Simulation summary

r²SCAN-D4/SMD//B3LYP-D4 gives Ge–H bond scission by NH2O⁻(aq) in the SiGe model cluster Ge(SiH3)3–H (microsolvated by 3 extra waters, 1 mol/L etchant, associative route) (remark: this method missed its lab check; the change with temperature is unreliable; ωB97M-V's barriers for Ge and SiGe are far above those from measured etch rates) a common logarithm of the transition-state theory (TST) rate per bond per second in 1 molar etchant at 80 °C of -5.7.

DFT-r2SCAN gives an O atom (bonded to 1 Ga and 3 Zn; 2.71 Å from the defect) at interstitial H (charge +1; as a hydroxyl; nearest metals Zn at 2.5 Å, Ga at 2.5 Å, Zn at 2.5 Å, Zn at 2.6 Å and Ga at 2.8 Å) in amorphous Ga-Zn oxide (Ga:Zn = 1:1) (remark: not checked against measurements; a learned potential made the glass; includes a lasting rearrangement of the glass; without the cell's charged background, about 0.2 eV higher per unit of positive charge; with the core hole its sign may differ) an O 1s binding energy shift without final-state effects, relative to the O average in the defect-free film of 0.29 eV and an O 1s BE shift (initial state only, same atom, defective minus pristine) of 0.34 eV.

HSE06 + one-dimensional multiphonon theory gives B on Si's site next to Pt on Si's site in diamond cubic Si [Fd-3m] (net spin 1 μB at charge 0 and 0 μB at charge -1) (remark: from an extrapolated curve; other routes probably dominate; such values missed their lab check badly, and real capture can be far faster) an electron trapping cross-section at 300 K, direct multiphonon mechanism, trap charge 0 before capture of 4.8e-19 cm², an electron trapping cross-section at 150 K, direct multiphonon mechanism, trap charge 0 before capture of 3.4e-20 cm², an electron trapping cross-section at 450 K, direct multiphonon mechanism, trap charge 0 before capture of 2.5e-18 cm², a nonradiative electron capture coefficient at 300 K, direct multiphonon emission, for a center initially in charge state 0 of 9.9e-12 cm³/s and an Eσ for electron capture near 300 K, initial charge state q = 0 of 0.11 eV.

r²SCAN with half a core hole predicts that an O atom (of a hydroxyl; neighbours Ga at 1.83 Å (which has 4 O), Zn at 2.01 Å (5 O); H at 1.008 Å; 1.01 Å from the defect) at interstitial H (charge +1; as a hydroxyl; nearest metals Ga at 2.3 Å, Ga at 2.4 Å, Zn at 2.5 Å, Zn at 2.6 Å and Ga at 3.1 Å) in amorphous indium gallium zinc oxide with an atomic ratio of In:Ga:Zn = 1:4:1 (broadening width 1 eV, energies corrected to reproduce the experimental peak in ZnO) (remark: not checked against measurements; a learned potential made the glass) has a cross section at the 1st of 3 maxima in the O K-edge NEXAFS spectrum of 1.24 Mb, an oxygen K-edge photoabsorption cross section at peak 2 of 3 of 1.19 Mb and an oxygen K-edge X-ray absorption cross section at peak 3 of 3 of 0.65 Mb.

G0W0@ωB97X-D3(BJ)//ωB97X-D3(BJ) gives gaseous CoH(CO)2 (name: dicarbonylhydridocobalt) (remark: not checked against measurements) a binding energy of occupied level 7 counted down from the HOMO, degenerate levels counted once of 10.7 eV, a binding energy of occupied level 8 counted down from the HOMO, degenerate levels counted once of 11.1 eV, a binding energy of occupied level 9 counted down from the HOMO, degenerate levels counted once of 15.4 eV, a binding energy of occupied level 10 counted down from the HOMO, degenerate levels counted once of 15.7 eV, a binding energy of occupied level 11 counted down from the HOMO, degenerate levels counted once of 16.7 eV and a binding energy of occupied level 12 counted down from the HOMO, degenerate levels counted once of 16.9 eV.

transition-state theory with Eckart tunneling on ωB97M-V//ωB97X-D3(BJ) gives the ligand-exchange pathway from SiH2I2 + SiCl(CH3)3 to SiH2ClI + SiI(CH3)3 in the gas phase (remark: not checked against measurements) a log10 of the per-collision reaction probability at 100 °C in the high-pressure limit of -28.5, a log10 of the per-collision reaction probability at 200 °C in the high-pressure limit of -23.6, a log10 of the per-collision reaction probability at 300 °C in the high-pressure limit of -20.5 and a log10 of the per-collision reaction probability at 400 °C in the high-pressure limit of -18.3.

rev-vdW-DF2 predicts that an ordered monolayer of the thiol C4H10S (R-SH → RS* + ½ H2, R = butyl) on clean Ru(10-10) (grafting density 4.36 molecules/nm², 1 per simulation cell) (remark: this kind of calculation missed its lab check) has a film thickness from the topmost atom of the uncoated substrate to the topmost atom of the monolayer, ignoring hydrogen of 5.8 Å.

PBEsol on r²SCAN geometries gives vanadium on the Ti site in orthorhombic TiSi (titanium monosilicide) [#62] (remark: not checked against measurements) a dissolution energy of V with elemental bulk V and Ti as reference states of 0.85 eV.

r²SCAN ΔSCF gives an O atom (bonded to 2 Al at 1.77 to 1.87 Å and 1 W at 2.53 Å; bonded to the added W; 4.6 Å into the amorphous Al2O3 from the electrode's outer plane) at W on Al's site (2.4 Å into the amorphous Al2O3 from the electrode's outer plane) in a stack of W(110)/a-Al2O3/W(110) stack with 6.2 extra O atoms per nm² (remark: atoms' shifts narrowly missed their lab check; one small model of the interface; the stack has a lower, rebuilt form; includes a wider rearrangement of the stack) an O 1s binding energy shift with respect to the same atom without the defect of -2.17 eV.

LAK on r²SCAN geometries gives anatase TiO2 (I41/amd) with F on 0.781% of the O sites (4.6×10²⁰ cm⁻³) (periodic array of neutral dopants, at the undoped r2SCAN lattice, no spin-orbit coupling) (remark: the same calculation in HSE06 missed its lab check) a calculated Δ(EC − EV) on doping for the host-like band edges of 0.038 eV.

HSE06 on r²SCAN geometries predicts that an O atom (bonded to 1 In and 3 Ga; 3.84 Å from the defect) at an O vacancy holding one H (charge +1; as H on metal; the missing O was bonded to 3 In and 1 Ga; nearest metals Ga at 1.9 Å, In at 2.1 Å, In at 2.3 Å, In at 2.7 Å and In at 3.6 Å) in amorphous indium-gallium oxide (1:2 In:Ga) (remark: such values missed their lab check; a learned potential made the glass) has a C_Q (e²qQ/h) of ¹⁷O of -2.77 MHz.

r²SCAN on HSE06 geometries gives a H–Ti defect pair (H_i–Ti_Hf) in HfZrO4 (HZO) [#7] (polar orthorhombic phase, Hf and Zr in alternate (001) planes, charge 0, spin 1/2, about C1 symmetry, nucleus: Hf with 7 O at 2.02 to 2.26 Å, 3.99 Å from the atom with the most spin) (remark: hardly checked against measurements for such a metal; the isotropic part lacks core polarization) an isotropic hyperfine coupling constant of ¹⁷⁷Hf of 1.47 MHz and a ¹⁷⁷Hf anisotropic hyperfine parameter b (A∥ = a + 2b) of 0.13 MHz.

HSE06 on r²SCAN geometries gives an O atom (bonded to 2 In and 2 Ga at 1.90 to 2.33 Å) in amorphous In-Ga oxide (In:Ga = 3:1) (defect-free, quenched sample 5) (remark: such values missed their lab check; a learned potential made the glass) a C_Q (e²qQ/h) of ¹⁷O of -2.45 MHz.

LC-ωPBE-D3(BJ)/SMD//B3LYP-D4 gives solution-phase oxidation of the Ge-Ge linkage of Ge(GeH3)2(OH)-GeH3 (a molecular cluster representing germanium) by H2O2 together with HF in water (3 additional explicit water molecules, 1 M preassociated etchant, stepwise oxidation) (remark: this method missed its lab check; no saddle was found, so a constrained structure stands in for it) a Gibbs free energy of the first transition state (Ge-O bond formation and H transfer) relative to the separated reactants at 25 °C of 43.4 kJ mol⁻¹.

ωB97X-D3(BJ) gives the prereaction complex for the ligand exchange Sc(C2H5)2Cl(g) + Zn(C2H5)2(g) → Sc(C2H5)3(g) + Zn(C2H5)Cl(g) (singlet state) a Zn-Cl bond distance (bond that forms during the reaction) of 2.82 Å and a Mayer bond index of the Zn-Cl bond that the reaction creates of 0.14.

all-electron r²SCAN ΔSCF on r²SCAN+rVV10 geometries gives a C atom (bonded to 3 H and C; one of 4 alike) of gaseous neopentane (isolated gas-phase molecule) a C 1s BE shift from C with 4 bonded H neighbors in CH4 vapor of -0.57 eV.

DFT-r2SCAN predicts that As on C's site next to interstitial C in C [Fd-3m] (charge +2, C1 but nearly Cs symmetry, further mode above the host's phonon bands: the 2nd highest of 2, largest on a C with 3 C and 1 As as neighbours) has a harm. freq. of 1380 cm^-1.

harmonic transition-state theory on RPBE//rev-vdW-DF2 predicts that the MoSi2(10-11) surface reaction SiI2OH* → SiIOH* + I* (hexagonal crystal structure, Si-terminated slab) (remark: the barrier may be too low, as DFT didn't follow the whole path) has a log10 k_fwd (s⁻¹) at 200 °C of 11.6, a log10 k_fwd (s⁻¹) at 300 °C of 11.8 and a log10 k_fwd (s⁻¹) at 400 °C of 12.0.

DFT-PBEsol predicts that the band of the bend of OH bonded to Ga (the higher in wavenumber of 2 such; one mode per cell) at the reacting site before the step O-H* + O-ZnEt* → (O)2Zn* + C2H6 (earlier: ZnEt2 binds at O-H and loses Et as C2H6) on amorphous InGaZnO4 surface with 6.9 OH groups per nm² (1.2 nm² supercell) (remark: such values missed their lab check in r2SCAN+rVV10; one small patch, and a learned potential made the glass) has a harm. freq. of 1023 cm^-1.

RPBE predicts that a cluster of 3 nickel atoms on the tungsten (110) surface with half a monolayer of oxygen ordered (2×1) in threefold hollow sites (lowest-energy structure found, unreacted with the surface) (remark: the same calculation in r2SCAN+rVV10 missed its lab check; a much lower form may have been missed; a cluster reacted with the surface in this method; the heaped form may be barely stable, or a saddle) has an island binding energy per atom with respect to well-separated adatoms (> 0 if bound) of 0.15 eV, a detachment energy of one atom to an isolated adatom of 0.28 eV, a formation energy per atom relative to the bulk metal of 0.57 eV and a per-atom atomisation energy of the adsorbed cluster into gas-phase atoms, leaving the clean slab of 3.57 eV.

r²SCAN with half a core hole gives an O atom (of a hydroxyl; neighbours Ga at 1.93 Å (which has 4 O), Zn at 2.09 Å (4 O); H at 0.971 Å; 0.97 Å from the defect) at interstitial H (charge +1; as a hydroxyl; nearest metals Ga at 2.5 Å, Zn at 2.6 Å, In at 3.0 Å, Zn at 3.0 Å and Zn at 3.1 Å) in amorphous In-Ga-Zn oxide (In:Ga:Zn = 1:3:6) (1 eV broadening, energy scale calibrated to ZnO's measured peak) (remark: not checked against measurements; a learned potential made the glass) a cross-section at the top of the only O K-edge NEXAFS peak of 1.40 Mb.

r²SCAN on r²SCAN+rVV10 geometries gives an unsupported (111) nanosheet comprising 8 cationic layers of orthorhombic Pca21-HfO2 (c-axis polarization, substitution of 2 F for one O on both sides of the slab (4 per side, cell area 45 Å²)) (remark: not checked against measurements) a vacuum level (VL) offset of the +P face with respect to the −P face of -1.93 eV.

DFT-PBEsol predicts that an isolated Pb adatom on single-layer hexagonal BN (remark: the same calculation in r2SCAN+rVV10 missed its lab check on metal adatoms) has an E_ads (vs. isolated atom, negative = bound) of -0.429 eV.

HSE06 on r²SCAN+rVV10 geometries gives wurtzite-type AlN with beryllium substituted on 12.5% and germanium on 12.5% of the cation sites (zero stress, one Al36Be6Ge6N48 SQS supercell, best unconstrained minimum-energy path found for switching 48 f.u.) (remark: not checked against measurements) a switching barrier Eb of 78.0 meV per formula unit.

HISS gives a vacancy–Cl defect pair (Vac_Si–Cl_C) in 4H-silicon carbide (hk configuration, Si(h) and C(k) sites, total magnetic moment 1 μ_B for q = +2 and 2 μ_B for q = +1) (remark: the spin is unsure; may be a broken-symmetry spin state; other motions may carry the capture; such barriers missed their lab check, and real ones can be far lower) a Marcus electron-capture barrier, q = +2 of 2.35 eV.

r²SCAN on HSE06 geometries predicts that a vacancy–Ga defect pair (Vac_O–Ga_Mg) in MgO (magnesium oxide) (charge 0, spin 1/2, about C4v symmetry, nucleus: O with 6 Mg at 2.10 to 2.12 Å, 3.5 Å from the atom with the most spin, mean of 4 alike) has a ¹⁷O NQCC of -0.38 MHz and an integrated spin magnetization in the atom's Voronoi volume of 0.006 electrons.

DFT-PBEsol gives B-doped rutile TiO2 with 1 B replacing Ti and 1 interstitial H per 16 formula units (configuration: lowest energy found, geometry: stress-free, space group: P1, axes: ideal rutile with a ≤ b, single domain, 0 K, fixed strain) (remark: the same calculation in r2SCAN+rVV10 missed its lab check; the rutile cell can't hold a distortion that may lower it; the cell is polar, so this may be a frozen ferroelectric's response; undoped rutile TiO2 comes out much too soft) an average static dielectric constant of 184, a static relative permittivity along the a axis of 144, an εb(0) of 163 and a static k value in the c direction of 245.

optB86b-vdW on r²SCAN geometries gives Pt on the Ru site (Pt_Ru) in tetragonal Ru2Al3 [#139] (remark: not checked against measurements) a dissolution energy of Pt with elemental bulk Pt and Ru as reference states of -0.88 eV.

DD-r²SCAN predicts that a N–Ge defect pair (N_O–Ge_Al) in alpha-alumina (lowest-energy configuration for each charge state) (remark: the supercell may bias an open shell's anisotropy; not checked against measurements) has a rate of change of the formation energy with equibiaxial tensile strain in (001), charge +1, Fermi level at the top of the valence band of -27 meV/%, a strain derivative of the defect formation energy for uniaxial stress along [100] (tensile strain positive), charge state +1, EF at the VBM, minimum over defect orientations of -32 meV/% and a max. dE_f/dε over orientations (uniaxial stress ∥ [100], tensile ε > 0, q = +1, EF = E_VBM) of 3 meV/%.

r²SCAN on r²SCAN+rVV10 geometries predicts that the reaction Si-O + H2S → Si-SH + H-O of one molecule with one Si-O bond in phosphosilicate glass with one P to eight Si (modelled as Si32P4O74) (at one 1.61 Å bond picked as typical, with the attacked Si bonded to 4 O, and the leaving O to 2 Si at an angle of 158° to the bond) (remark: the same calculation in r2SCAN+rVV10 missed its lab check on reaction energies; the glass is a bond-switching model) has a ΔEr with respect to the isolated gas molecule and the empty glass host (exothermic if < 0) of 1.29 eV.

DFT-PBEsol predicts that the band of the Hf-N stretch of N bonded to two C and Hf (mixed with the skeletal bend at N bonded to two C and Hf; the lower in wavenumber of 2 such; one mode per cell) at the reacting site before the step O-Hf(C5H5)(NMe2)2* → O-HfH(C5H5)(NMe2)* + MeN=CH2 (earlier: HfCp(NMe2)3 binds at O-H and loses NMe2 as HNMe2) on low-cristobalite SiO2(101) (single-silanol coverage: 4.9 nm⁻²) (1.6 nm² supercell) (remark: such values missed their lab check in r2SCAN+rVV10) has a harm. freq. of 462 cm^-1.

r²SCAN+rVV10 predicts that P on the Pb site (P_Pb) in rocksalt lead selenide [#225] has a nearest-neighbor P-Se distance (charge state +1) of 2.33 Å and a distance of the P atom from the lattice site, charge +1 of 0.53 Å.